In2Bi2Se5 in #164 by r2SCAN+D4 (remark: doubtful: it includes the strain energy of another functional's geometry) -> ΔHf -0.48 eV per atom
GaAlIn3BAs6 in #8 by GAM -> ΔHf 0.09 eV per atom